* gaseous SnHMe2, name: hydridodimethyltin: binary-encounter-Bethe (BEB) theory on Hartree-Fock orbitals with an ωB97M-V threshold (remark: not checked against measurements) total ionisation cross section σ_ion for 8 eV electrons 0.102 Å², total ionisation cross section σ_ion for 10 eV electrons 0.525 Å², total ionisation cross section σ_ion for 12 eV electrons 1.16 Å², total ionisation cross section σ_ion for 15 eV electrons 2.34 Å², total ionisation cross section σ_ion for 20 eV electrons 4.98 Å², total ionisation cross section σ_ion for 30 eV electrons 8.32 Å²
* gaseous RhCp2, name: bis(cyclopentadienyl)rhodium: binary-encounter-Bethe (BEB) theory on Hartree-Fock orbitals with an ωB97M-V threshold (remark: not checked against measurements; Hartree-Fock's electronic state may differ from DFT's) total ionisation cross section σ_ion for 8 eV electrons 0.655 Å², total ionisation cross section σ_ion for 10 eV electrons 1.54 Å², total ionisation cross section σ_ion for 12 eV electrons 3.08 Å², total ionisation cross section σ_ion for 15 eV electrons 5.70 Å², total ionisation cross section σ_ion for 20 eV electrons 11.1 Å², total ionisation cross section σ_ion for 30 eV electrons 19.3 Å²
* gaseous HfCl(NMe2)2, name: chlorobis(dimethylamido)hafnium: binary-encounter-Bethe (BEB) theory on Hartree-Fock orbitals with an ωB97M-V threshold (remark: not checked against measurements; Hartree-Fock's electronic state may differ from DFT's) total ionisation cross section σ_ion for 8 eV electrons 0.478 Å², total ionisation cross section σ_ion for 10 eV electrons 1.02 Å², total ionisation cross section σ_ion for 12 eV electrons 1.92 Å², total ionisation cross section σ_ion for 15 eV electrons 4.13 Å², total ionisation cross section σ_ion for 20 eV electrons 8.97 Å², total ionisation cross section σ_ion for 30 eV electrons 16.0 Å²
* gaseous Ga(NEtMe)2, name: bis(ethylmethylamido)gallium: binary-encounter-Bethe (BEB) theory on Hartree-Fock orbitals with an ωB97M-V threshold (remark: not checked against measurements) total ionisation cross section σ_ion for 8 eV electrons 0.127 Å², total ionisation cross section σ_ion for 10 eV electrons 0.627 Å², total ionisation cross section σ_ion for 12 eV electrons 1.45 Å², total ionisation cross section σ_ion for 15 eV electrons 3.34 Å², total ionisation cross section σ_ion for 20 eV electrons 8.25 Å², total ionisation cross section σ_ion for 30 eV electrons 15.7 Å²
* gaseous Pt(MeCp), name: (methylcyclopentadienyl)platinum: binary-encounter-Bethe (BEB) theory on Hartree-Fock orbitals with an ωB97M-V threshold (remark: not checked against measurements; Hartree-Fock's electronic state may differ from DFT's) total ionisation cross section σ_ion for 8 eV electrons 0.150 Å², total ionisation cross section σ_ion for 10 eV electrons 0.858 Å², total ionisation cross section σ_ion for 12 eV electrons 2.25 Å², total ionisation cross section σ_ion for 15 eV electrons 4.61 Å², total ionisation cross section σ_ion for 20 eV electrons 8.97 Å², total ionisation cross section σ_ion for 30 eV electrons 15.1 Å²
* gaseous Ta(NtBu)(NEt2)3, name: (tert-butylimido)tris(diethylamido)tantalum (TBTDET): binary-encounter-Bethe (BEB) theory on Hartree-Fock orbitals with an ωB97M-V threshold (remark: not checked against measurements; Hartree-Fock's electronic state may differ from DFT's) total ionisation cross section σ_ion for 8 eV electrons 0.151 Å², total ionisation cross section σ_ion for 10 eV electrons 0.850 Å², total ionisation cross section σ_ion for 12 eV electrons 2.29 Å², total ionisation cross section σ_ion for 15 eV electrons 6.55 Å², total ionisation cross section σ_ion for 20 eV electrons 18.3 Å², total ionisation cross section σ_ion for 30 eV electrons 36.3 Å²
* gaseous Hf(NH2)(NMe2), name: amido(dimethylamido)hafnium: binary-encounter-Bethe (BEB) theory on Hartree-Fock orbitals with an ωB97M-V threshold (remark: not checked against measurements; Hartree-Fock's electronic state may differ from DFT's) total ionisation cross section σ_ion for 8 eV electrons 1.02 Å², total ionisation cross section σ_ion for 10 eV electrons 2.15 Å², total ionisation cross section σ_ion for 12 eV electrons 3.34 Å², total ionisation cross section σ_ion for 15 eV electrons 5.08 Å², total ionisation cross section σ_ion for 20 eV electrons 8.21 Å², total ionisation cross section σ_ion for 30 eV electrons 12.4 Å²
* gaseous Ni(allyl), name: (allyl)nickel: binary-encounter-Bethe (BEB) theory on Hartree-Fock orbitals with an ωB97M-V threshold (remark: not checked against measurements; its ionization threshold is unsure; Hartree-Fock's electronic state may differ from DFT's) total ionisation cross section σ_ion for 8 eV electrons 0.293 Å², total ionisation cross section σ_ion for 10 eV electrons 1.04 Å², total ionisation cross section σ_ion for 12 eV electrons 1.78 Å², total ionisation cross section σ_ion for 15 eV electrons 2.81 Å², total ionisation cross section σ_ion for 20 eV electrons 4.73 Å², total ionisation cross section σ_ion for 30 eV electrons 7.50 Å²
* gaseous W(OH)4, name: tetrahydroxotungsten: binary-encounter-Bethe (BEB) theory on Hartree-Fock orbitals with an ωB97M-V threshold (remark: not checked against measurements; Hartree-Fock's electronic state may differ from DFT's) total ionisation cross section σ_ion for 8 eV electrons 0.131 Å², total ionisation cross section σ_ion for 10 eV electrons 0.587 Å², total ionisation cross section σ_ion for 12 eV electrons 0.990 Å², total ionisation cross section σ_ion for 15 eV electrons 1.74 Å², total ionisation cross section σ_ion for 20 eV electrons 3.90 Å², total ionisation cross section σ_ion for 30 eV electrons 7.46 Å²
* gaseous Ru(allyl)(CO), name: (allyl)(carbonyl)ruthenium: binary-encounter-Bethe (BEB) theory on Hartree-Fock orbitals with an ωB97M-V threshold (remark: not checked against measurements; Hartree-Fock's electronic state may differ from DFT's) total ionisation cross section σ_ion for 8 eV electrons 0.0427 Å², total ionisation cross section σ_ion for 10 eV electrons 0.417 Å², total ionisation cross section σ_ion for 12 eV electrons 1.38 Å², total ionisation cross section σ_ion for 15 eV electrons 3.04 Å², total ionisation cross section σ_ion for 20 eV electrons 6.14 Å², total ionisation cross section σ_ion for 30 eV electrons 10.9 Å²
* gaseous Ir(acac), name: (acetylacetonato)iridium: binary-encounter-Bethe (BEB) theory on Hartree-Fock orbitals with an ωB97M-V threshold (remark: not checked against measurements; Hartree-Fock's electronic state may differ from DFT's) total ionisation cross section σ_ion for 8 eV electrons 0.327 Å², total ionisation cross section σ_ion for 10 eV electrons 1.28 Å², total ionisation cross section σ_ion for 12 eV electrons 2.68 Å², total ionisation cross section σ_ion for 15 eV electrons 4.67 Å², total ionisation cross section σ_ion for 20 eV electrons 8.72 Å², total ionisation cross section σ_ion for 30 eV electrons 14.8 Å²
* gaseous NbO, name: niobium monoxide: binary-encounter-Bethe (BEB) theory on Hartree-Fock orbitals with an ωB97M-V threshold (remark: not checked against measurements; Hartree-Fock's electronic state may differ from DFT's) total ionisation cross section σ_ion for 8 eV electrons 0.270 Å², total ionisation cross section σ_ion for 10 eV electrons 0.863 Å², total ionisation cross section σ_ion for 12 eV electrons 1.53 Å², total ionisation cross section σ_ion for 15 eV electrons 2.57 Å², total ionisation cross section σ_ion for 20 eV electrons 4.08 Å², total ionisation cross section σ_ion for 30 eV electrons 5.69 Å²